Simulation summary

With r²SCAN, we obtain for a Ga atom (bonded to 4 O; 3.54 Å from the defect) at an O vacancy holding two H (charge 0; as two H on metals; the missing O was bonded to 1 In and 2 Ga; nearest metals Ga at 2.0 Å, Ga at 2.0 Å, In at 2.4 Å, Zn at 2.9 Å and Zn at 3.0 Å) in amorphous InGaZnO4 (a-InGaZnO4) (remark: such values missed their lab check; a learned potential made the glass) a ⁷¹Ga quadrupole coupling C_Q (eQV_zz/h) of 12.0 MHz and an asymmetry ηQ of the quadrupole coupling tensor of 0.48.